{"formula": "VPO₅", "sg": "P4/nmm, no. 129", "xc": "r2SCAN meta-GGA", "crystal density [g/cm^3]": 3.340, "mean nearest-neighbour distance [Å]": 1.543, "a-axis lattice constant [Å]": 6.108, "c-axis lattice parameter [Å]": 4.316, "average distance from V to its 6 nearest neighbors [Å]": 1.960}
{"formula": "BaCaCo₂O₅", "sg": "P4/mmm, no. 123", "xc": "N12", "net magnetic moment μ [μB per atom]": 0.3}
{"formula": "Ti₄C₃As", "sg": "P6₃/mmc, no. 194", "case": "boron on the carbon site (BC) (site 1 of 2), with 5.56% boron", "xc": "r2SCAN meta-GGA", "DOS within ~0.4 eV of EF [states/eV per atom]": 0.336}
{"formula": "cubic perovskite TlMnCl3", "sg": "Pm-3m", "case": "neutral Cl vacancy, 30-atom cell", "xc": "r2SCAN meta-GGA", "remark": "doubtful", "total spin moment per cell [Bohr magnetons]": 0.111, "maximum local spin moment [Bohr magnetons]": 4.486}
{"formula": "ordered K₁.₅Na₁.₅Bi (112̄0) surface", "sg": "P3m1, no. 156", "case": "8.4-Å-thick slab", "xc": "HSEsol", "CBM depth below vacuum [eV]": 2.6}
{"formula": "Y₂Ni₂Sn", "case": "(010)-oriented film, thickness ≈ 11 Å", "xc": "AM05", "calculated VBM–CBM gap [eV]": 0.0}
{"formula": "Au2Sn3", "sg": "R-3c", "case": "(10-11) surface, 8.8 Å film", "xc": "DFT-LDA", "work function Φ [eV]": 4.5}
{"formula": "ordered HgS₀.₅Te₀.₅ (110) surface", "sg": "I4̄2d, no. 122", "case": "4.4-Å-thick slab", "xc": "mBEEF", "ionization potential [eV]": 5.6}